When a Cr-vacancy complex (V<sub>Nb</sub>–Cr<sub>Nb</sub>) in bcc Nb (ground-state configuration along the migration path) is calculated with DFT-PBEsol, the local moment of the impurity atom is 0.0 μB and the change in total magnetic moment due to the defect is 0.0 μB.